Within PET-OMat-S (machine-learned potential), Al₅Pd₆ (Immm) is found to have a volume of 15 Å³ per atom.

Hf₃WSc₃N₈ (R3̄m) was studied in PBEsol, where its volume equals 12 Å³ per atom.